First-principles data

incorporated water (one molecule, as H2O or two hydroxyls) in amorphous In-Ga-Zn-O with [In]:[Ga]:[Zn] = 1:2:1, at a site beside a void where it rests at charge 0 as two hydroxyls, with O bonded to Ga at 1.88 Å, In at 2.18 Å, and O bonded to Ga at 1.90 Å, In at 2.33 Å, Fermi level at the conduction band minimum, against water vapour by DD-PBE0 (remark: a learned potential made the glass; not checked against measurements, and a related check on crystals missed; without dispersion; one site in one model) → formation energy (charge 0) -1.09 eV
Ru(0001), with a quarter layer of O in hcp hollows (2×2), surface Ru atom (bonded to H, O and 9 Ru; 1.1 Å below the adsorbate-free surface's top heavy atom) beside the adsorbed product of the step RuCp2 → C10H9Ru* + H* (RuCp2 dissociates at a C-H bond of a ring), coverage 0.99 per nm² by r2SCAN ΔSCF on r2SCAN+rVV10 geometries (remark: its lab check passed, but had no case like this; the product may have lower forms) → core-level Ru 3d5/2 binding energy (from the Fermi level, calibrated to one measured line) 279.98 eV, core-level Ru 3d5/2 binding-energy shift (relative to the substrate's own line) -0.02 eV, initial-state part of the Ru 3d5/2 shift (relative to the substrate's own line) 0.07 eV, final-state (screening) part of the Ru 3d5/2 shift (relative to the substrate's own line) -0.09 eV